Crystal & System & Functional & Remark & ¹⁷O NMR quadrupolar coupling parameter C_Q [MHz] \\
\hline
a-InGaZnO₄ (cooling rate 270 K/ps) & O atom (bonded to 2 Ga and 1 Zn at 1.81 to 1.97 Å), pristine structure from quench run 4 & HSE06 on r2SCAN geometries & such values missed their lab check; a learned potential made the glass & 5.84 \\